Al$_{2}$Li$_{2}$GeTe$_{6}$ (space group I$\bar{4}$2d); r²SCAN+rVV10; D$_{calc}$: 4.49 g cm⁻³; energy above the lowest-energy combination of other phases: 38 meV/atom; crystal binding energy relative to isolated atoms: 3.29 eV atom⁻¹
ZnSc2Ga2O7 (space group P63mc); TASK; theoretical smallest vertical gap minus fundamental gap at the TASK level: 0.00 eV
Sn$_{3}$Ac (space group P6$_{3}$/mmc), (10$\bar{1}$2) face; r2SCAN meta-GGA; E$_{surf}$: 0.52 J/m^2
AlWGe (space group P3$_{2}$12), (2$\bar{1}$$\bar{1}$1) face, sites: 1; RPA, on RPBE's structures; carbon adsorption energy in the random phase approximation: 1.32 eV
ZnRe2N4 (space group Imm2); HSE06 hybrid DFT; theoretical direct gap E$_{g}$^dir: 2.41 eV; theoretical E$_{g}$^SOC: 0.60 eV
MoNbTiN$_{3}$ (space group R3), (01$\bar{1}$2) face; r2SCAN meta-GGA; E$_{surf}$: 3.01 J/m^2
AlCu$_{2}$Er$_{6}$ (space group Immm), (112) face; r2SCAN meta-GGA; workfunction: 3.21 eV
Ga$_{24}$Ru$_{8}$Ba$_{7}$ (space group P4/mmm), (001) face, slab: large; RPBE; DFT (RPBE) adsorption energy for C*: 2.71 eV; DFT (RPBE) adsorption energy for O*: -1.05 eV; ΔE_C* − ΔE_O* (RPBE): 3.76 eV
Fe10O11 (space group C2); r²SCAN+U+rVV10; D$_{calc}$: 5.49 g cm⁻³; energy above the lowest-energy combination of other phases: 44 meV/atom
La$_{3}$K$_{2}$Ge$_{3}$ (space group P6$_{3}$/mcm); r²SCAN+rVV10; theoretical bandgap: 0.00 eV
Mg2Ta2V2O9 (space group P-3c1); HSE06 hybrid DFT; largest local moment: 2.13 Bohr magnetons; saturation magnetic polarisation J$_{s}$: 0.00 T; energetic preference for ferromagnetism over the lowest-lying alternative ordering: -41 meV per magnetic atom
silver(II) oxide (space group I4$_{1}$/a); r2SCAN meta-GGA; shear modulus G: 23 GPa; modulus of elasticity in tension: 63 GPa
antimony monoiodide (space group C2/m), (100) face; r²SCAN+rVV10; IP: 5.49 eV
Ta$_{3}$Sc$_{6}$C$_{8}$Br (space group P$\bar{3}$1m); r2SCAN meta-GGA; net magnetization: 0.00 μB per atom
Sc7ZrN8 (space group Fm-3m); r2SCAN meta-GGA; shear modulus G: 173 GPa; modulus of elasticity in tension: 411 GPa
half-Heusler RhMnSb; r2SCAN meta-GGA; shear modulus G: 36 GPa; modulus of elasticity in tension: 100 GPa
Hf$_{7}$N$_{7}$Te$_{3}$ (space group P$\bar{6}$m2); DFT (PBEsol); net magnetization: 0.00 μB per atom
Sn$_{3}$I$_{4}$Br$_{2}$ (space group Fddd); r²SCAN+rVV10; D$_{calc}$: 4.84 g cm⁻³; crystal binding energy relative to isolated atoms: 2.73 eV atom⁻¹
MoW$_{3}$Sn$_{4}$Ti$_{6}$O$_{32}$ (space group P1); G0W0@r²SCAN; quasi-particle gap from single-shot GW: 3.79 eV
GaIr$_{2}$ (space group Pmma); r2SCAN meta-GGA; bulk modulus K: 281 GPa
Mn$_{11}$Na$_{4}$O$_{24}$ (space group C2/m); r²SCAN+U; elongation ratio of the Wulff shape: 1.02; flatness of the Wulff construction: 3.1; area fraction of the dominant facet family in the Wulff shape: 57 %; mean specific surface energy of the Wulff polyhedron: 0.67 J/m^2; energy of formation of a 5 nm nanocrystal: -1.798 eV atom⁻¹
Re$_{3}$W$_{2}$O$_{2}$N$_{8}$H$_{5}$ (space group Cm), (201) face; r²SCAN+rVV10 (remark: may be polar); E$_{surf}$: 2.27 J/m^2
Si$_{2}$H$_{2}$S$_{3}$ (space group Pnma); HSE06+D3; theoretical bandgap: 4.47 eV
dicobalt germanide (space group Cmcm); r2SCAN meta-GGA; net magnetization: 0.94 μB per atom